{"formula": "previously adsorbate-free (110) face of rutile-structure GeO₂ loaded with 8.4 HBr per square nanometer", "case": "removal of one surface atom as H2O(g), 1.07 nm² surface cell", "xc": "rev-vdW-DF2//r2SCAN+rVV10", "remark": "not checked against measurements; a rebuilt layer, which a real surface needn't reach; an upper bound; sensitive to the slab's thickness", "E_removal (easiest site found, any ligands from the surface) [eV]": 0.98}
{"formula": "Ge(100) 2×1 with both atoms of every dimer bearing one H, and Cl in place of 4.7 H per nm²", "case": "removal of one surface atom as GeCl4(g), 1.28 nm² surface cell", "xc": "r2SCAN+rVV10", "remark": "not checked against measurements; an upper bound", "E_removal (easiest site found, any ligands from the surface) [eV]": 4.81}
{"formula": "initially bare CoSi2(111), ending in a Si-Co-Si trilayer, after adsorbing 16.4 Cl per nm²", "case": "removal of one surface atom as SiCl4(g), 1.10 nm² cell", "xc": "rev-vdW-DF2//r2SCAN+rVV10", "remark": "not checked against measurements; a rebuilt layer, which a real surface needn't reach; an upper bound; r2SCAN+rVV10's magnetism here may be an artefact", "E_removal (easiest site found, any ligands from the surface) [eV]": -1.27}
{"formula": "initially unpassivated cubic TaN(100) with fluorine adsorbed to an areal density of 15.6 atoms/nm²", "case": "removal of one surface atom as NF3(g), 0.77 nm² surface cell", "xc": "r2SCAN+rVV10", "remark": "not checked against measurements; a rebuilt layer, which a real surface needn't reach; an upper bound; its electronic state is in doubt; r2SCAN+rVV10's magnetism here may be an artefact; the slab may be too thin; the starting surface has a lower form", "E_removal (easiest site found, any ligands from the surface) [eV]": 16.44}
{"formula": "(0001̄) face of 4H-SiC with one H on each top C atom, after adsorbing 6.1 HCl units per nm²", "case": "removal of one surface atom as SiCl4(g), 0.98 nm² surface cell", "xc": "rev-vdW-DF2//r2SCAN+rVV10", "remark": "not checked against measurements; a rebuilt layer, which a real surface needn't reach; an upper bound; on the hexagonally stacked one of this polytype's two terraces", "E_removal (easiest site found, any ligands from the surface) [eV]": 2.91}
{"formula": "initially bare NbN(100) with 2.6 N per 100 Å² replaced by O", "case": "removal of one surface atom as NbO(g), 0.78 nm² surface cell", "xc": "rev-vdW-DF2//r2SCAN+rVV10", "remark": "not checked against measurements; a rebuilt layer, which a real surface needn't reach; an upper bound", "E_removal (easiest site found, any ligands from the surface) [eV]": 7.00}
{"formula": "α-quartz SiO2(10-10) with 7.6 vicinal silanols per nm², after adsorbing 6.1 HF per nm²", "case": "removal of one surface atom as SiF4(g), 1.31 nm² surface cell", "xc": "RPBE//r2SCAN+rVV10", "remark": "not checked against measurements; an upper bound", "E_removal (easiest site found, any ligands from the surface) [eV]": 1.37}
{"formula": "previously adsorbate-free (110) face of rutile-structure SnO₂ loaded with 1.6 HF per square nanometer", "case": "removal of one surface atom as H2O(g), 1.29 nm² surface cell", "xc": "HSE06//r2SCAN+rVV10", "remark": "not checked against measurements; an upper bound; sensitive to the slab's thickness", "E_removal (easiest site found, any ligands from the surface) [eV]": 3.95}
{"formula": "F-covered Si(111) at 11.7 F atoms/nm², starting from the clean (2×2) reconstruction with adatoms and rest atoms", "case": "removal of one surface atom as SiF2(g), 1.53 nm² surface cell", "xc": "HSE06//r2SCAN+rVV10", "remark": "not checked against measurements; a rebuilt layer, which a real surface needn't reach; an upper bound", "E_removal (easiest site found, any ligands from the surface) [eV]": 1.93}
{"formula": "initially bare Si0.5Ge0.5(100), with buckled dimers (p(2×2)), after adsorbing 13.1 H per nm²", "case": "removal of one surface atom as SiH3(g), 1.23 nm² cell", "xc": "HSE06//r2SCAN+rVV10", "remark": "not checked against measurements; a rebuilt layer, which a real surface needn't reach; an upper bound; one random arrangement of the alloy", "E_removal (easiest site found, any ligands from the surface) [eV]": 2.72}
{"formula": "initially bare HfO₂(1̄11) (monoclinic phase) + 10.7 HBr/nm² adsorbed", "case": "removal of one surface atom as HfBr4(g), 1.31 nm² surface cell", "xc": "RPBE//r2SCAN+rVV10", "remark": "not checked against measurements; a rebuilt layer, which a real surface needn't reach; an upper bound", "E_removal (easiest site found, any ligands from the surface) [eV]": 0.09}
{"formula": "bare W(110) following bromine adsorption, 14.2 × 10¹⁴ cm⁻² Br added", "case": "removal of one surface atom as WBr5(g), 0.85 nm² surface cell", "xc": "RPBE//r2SCAN+rVV10", "remark": "not checked against measurements; a rebuilt layer, which a real surface needn't reach; an upper bound", "E_removal (easiest site found, any ligands from the surface) [eV]": -2.21}
{"formula": "initially bare Ru(10-10), after adsorbing 2.2 H per nm²", "case": "removal of one surface atom as Ru(g), 0.92 nm² cell", "xc": "RPBE//r2SCAN+rVV10", "remark": "not checked against measurements; an upper bound; its electronic state is in doubt; r2SCAN+rVV10's magnetism here may be an artefact", "E_removal (easiest site found, any ligands from the surface) [eV]": 6.99}
{"formula": "HCl/Cu₂O(111) (2.4 molecules nm⁻² adsorbed on the clean surface)", "case": "removal of one surface atom as CuCl(g), 1.24 nm² surface cell", "xc": "r2SCAN+rVV10", "remark": "not checked against measurements; a rebuilt layer, which a real surface needn't reach; an upper bound", "E_removal (easiest site found, any ligands from the surface) [eV]": 3.66}
{"formula": "GaN(101̄0) + 6.1 Cl/nm² (adsorbed on the bare surface)", "case": "removal of one surface atom as GaCl3(g), 0.99 nm² surface cell", "xc": "r2SCAN+rVV10", "remark": "not checked against measurements; a rebuilt layer, which a real surface needn't reach; an upper bound", "E_removal (easiest site found, any ligands from the surface) [eV]": 3.42}
{"formula": "bare Nb(110) following bromine adsorption, 13.0 × 10¹⁴ cm⁻² Br added", "case": "removal of one surface atom as NbBr3(g), 0.92 nm² surface cell", "xc": "RPBE//r2SCAN+rVV10", "remark": "not checked against measurements; a rebuilt layer, which a real surface needn't reach; an upper bound", "E_removal (easiest site found, any ligands from the surface) [eV]": 0.05}
{"formula": "initially bare GaAs(110), after adsorbing 11.8 H per nm²", "case": "removal of one surface atom as AsH3(g), 1.35 nm² cell", "xc": "rev-vdW-DF2//r2SCAN+rVV10", "remark": "not checked against measurements; a rebuilt layer, which a real surface needn't reach; an upper bound", "E_removal (easiest site found, any ligands from the surface) [eV]": 1.27}
{"formula": "(010) surface of NiSi (indexed in Pnma with b as the shortest axis), initially clean, following adsorption of 10.6 sulfur atoms per nm²", "case": "removal of one surface atom as Ni(g), 1.13 nm² surface cell", "xc": "rev-vdW-DF2//r2SCAN+rVV10", "remark": "not checked against measurements; a rebuilt layer, which a real surface needn't reach; an upper bound; the starting surface has a lower form", "E_removal (easiest site found, any ligands from the surface) [eV]": 5.72}
{"formula": "fluorinated anatase TiO₂(001) with 4.7 terminal F per nm², after adsorption of 4.7 HF per nm²", "case": "removal of one surface atom as H2O(g), 1.28 nm² surface cell", "xc": "HSE06//r2SCAN+rVV10", "remark": "not checked against measurements; a rebuilt layer, which a real surface needn't reach; an upper bound", "E_removal (easiest site found, any ligands from the surface) [eV]": 1.08}
{"formula": "initially bare C-type (bixbyite) Y₂O₃(111) after 2-for-1 substitution of Br for O at 1.5 O sites per square nanometer", "case": "removal of one surface atom as YBr3(g), 1.94 nm² surface cell", "xc": "RPBE//r2SCAN+rVV10", "remark": "not checked against measurements; an upper bound", "E_removal (easiest site found, any ligands from the surface) [eV]": 5.24}
{"formula": "fluorinated wurtzite-type ZnO(101̄0) (restructured, F-bearing) after a surface HF uptake of 1.5 molecules/nm²", "case": "removal of one surface atom as H2O(g), 1.34 nm² surface cell", "xc": "HSE06//r2SCAN+rVV10", "remark": "not checked against measurements; a rebuilt layer, which a real surface needn't reach; an upper bound", "E_removal (easiest site found, any ligands from the surface) [eV]": 1.59}
{"formula": "HCl-modified AlN(0001) (6.0 HCl adsorbed per nm², top Al initially 75% NH₂-capped and 25% NH₃-capped)", "case": "removal of one surface atom as AlCl3(g), 1.00 nm² surface cell", "xc": "HSE06//r2SCAN+rVV10", "remark": "not checked against measurements; an upper bound; the polar slab has an unscreened field", "E_removal (easiest site found, any ligands from the surface) [eV]": 5.79}
{"formula": "bare Ta(110) following oxygen adsorption, 3.3 × 10¹⁴ cm⁻² O added", "case": "removal of one surface atom as Ta(g), 0.92 nm² surface cell", "xc": "r2SCAN+rVV10", "remark": "not checked against measurements; an upper bound", "E_removal (easiest site found, any ligands from the surface) [eV]": 9.78}
{"formula": "β-Si3N4(0001) with 6.0 OH and 6.0 NH per nm², after replacing 6.0 OH per nm² by Br", "case": "removal of one surface atom as SiBr4(g), 1.50 nm² cell", "xc": "rev-vdW-DF2//r2SCAN+rVV10", "remark": "not checked against measurements; an upper bound; the starting surface has a lower form", "E_removal (easiest site found, any ligands from the surface) [eV]": 7.60}